Simulation summary

HfO₂ (space group Pca2₁, orthorhombic), Sc atom occupying a Hf lattice site complexed with a Ta atom occupying a Hf lattice site, charge +1, spin 1/2, about C1 symmetry, nucleus: Ta with 7 O at 1.89 to 2.21 Å, part of the defect, 3.48 Å from the atom with the most spin by PBEsol on HSE06 geometries (remark: transition-metal guests' couplings missed their lab check; the electron may be partly the host's own; the isotropic part lacks core polarization) => axial ¹⁸¹Ta hyperfine coupling b (A∥ = a + 2b) 0.13 MHz